Rb2Sc2USe6 (C2/m, #12) / r²SCAN+rVV10 / electron m* (∥ a): 6.7 m_0 / electron effective mass along the b axis: 17 m_0
Mg2HfSnO6 (R3) / r2SCAN meta-GGA / effective mass of conduction electrons within the a–b plane: 0.43 m_0 / electron effective mass along the c axis: 0.49 m_0
cesium chromium titanium sulfide Cs<sub>2</sub>CrTiS<sub>4</sub> (Fddd, No. 70) / r²SCAN+rVV10 / electron m* (∥ a): 1.3 m_0 / electron effective mass along the c axis: 1.8 m_0 / electron effective mass along the b axis: 3.1 m_0
C6H8Cl2N4 (C2/c) / r²SCAN+rVV10 / electron effective mass along the b axis: 20 m_0 / electron effective mass at 10° from the normal to the bc plane: 20 m_0 / electron effective mass at 10° from the c axis: 24 m_0
manganese chloride MnCl<sub>3</sub> (P-1, No. 2) / r²SCAN+U+rVV10 / electron effective mass m<sub>e</sub>* at 4° to [111]: 3.4 m_0 / electron effective mass m<sub>e</sub>* at 20° to [11−1]: 5.3 m_0
KTl (Cmce) / r2SCAN meta-GGA / electron effective mass along the b axis: 0.46 m_0 / electron m* (∥ a): 0.48 m_0 / electron effective mass along the c axis: 0.73 m_0
cesium sodium cerium selenide CsNaCeSe<sub>3</sub> (P2<sub>1</sub>/m, No. 11) / r²SCAN+rVV10 / electron effective mass along the b axis: 40 m_0
Ba<sub>3</sub>GeP<sub>4</sub> (Pnma, No. 62) / r²SCAN+rVV10 / electron effective mass along the b axis: 0.25 m_0 / electron m* (∥ a): 2.0 m_0 / electron effective mass along the c axis: 2.6 m_0
KH2PO4 (Fdd2) / r2SCAN meta-GGA / electron m* (∥ a): 0.51 m_0 / electron effective mass along the b axis: 0.51 m_0 / electron effective mass along the c axis: 0.56 m_0
KBrO<sub>4</sub> (Pnma, No. 62) / r2SCAN meta-GGA / electron effective mass along the b axis: 0.74 m_0 / electron effective mass along the c axis: 0.82 m_0 / electron m* (∥ a): 0.99 m_0
calcium copper plutonium selenide CaCuPuSe<sub>3</sub> (Cmcm, No. 63) / r2SCAN meta-GGA / electron effective mass along the c axis: 5.2 m_0 / electron m* (∥ a): 11 m_0 / electron effective mass along the b axis: 43 m_0
neodymium nickel gallium selenide Nd<sub>3</sub>NiGaSe<sub>7</sub> (P6<sub>3</sub>, No. 173) / r2SCAN meta-GGA / effective mass of conduction electrons within the a–b plane: 6.0 m_0 / electron effective mass along the c axis: 5.0 m_0